Calculated properties

According to scalar-relativistic r2SCAN, a neutral Re atom interacting with a neutral Ir atom in vacuum (lowest-energy spin-unrestricted solution found) has a net number of unpaired spins (1 Å apart) of 4, a net number of unpaired spins (1.1 Å apart) of 4, a net number of unpaired spins (1.2 Å apart) of 4, a net number of unpaired spins (1.3 Å apart) of 2, a net number of unpaired spins (1.4 Å apart) of 2 and a net number of unpaired spins (1.5 Å apart) of 2.
According to scalar-relativistic r2SCAN, the isolated neutral Lu–Lu diatomic system (lowest-energy spin-unrestricted solution found) has a net number of unpaired spins (0.4 Å apart) of 2, a net number of unpaired spins (0.45 Å apart) of 2, a net number of unpaired spins (0.5 Å apart) of 2, a net number of unpaired spins (0.6 Å apart) of 0.00, a net number of unpaired spins (0.7 Å apart) of 2 and a net number of unpaired spins (0.8 Å apart) of 2.
At the scalar-relativistic CCSD(T) level, an isolated pair of neutral Hf and Tl atoms (lowest electronic state found, spin-unrestricted) (remark: less sure, as one determinant describes the pair poorly; unlike r2SCAN's) shows a net number of unpaired spins (1.6 Å apart) of 1.